Calculated properties

According to hybrid DFT (HSE06), cubic Ir2FeMg [Fm-3m, No. 225] has a density of states within about 0.2 eV of the Fermi level of 0.277 states/eV per atom, a spin polarisation near the Fermi level of 16.25 % and a largest spin moment on one atom of 3.661 μB.